[r²SCAN+rVV10] AuAg3In (space group R3m), Pb incorporated on the In sublattice (PbIn), 1/7 substitution: ΔE_sub = 0.52 eV
[PBEsol] Li2HgBr4 (space group P-42m), Sb substituting for Hg, 1 in 4: ΔE_sub = 1.65 eV
[TM] AgAl5 (space group P-3m1), Pb incorporated on the Al sublattice (PbAl) (site 1 of 3), 1/20 substitution (remark: doubtful: it includes the strain energy of another functional's geometry): ΔE_sub = 1.63 eV
[rVV10] PbSnS2 (space group R3m), Sb incorporated on the S sublattice (SbS) (6-fold site), 1/14 substitution: ΔE_sub = 1.83 eV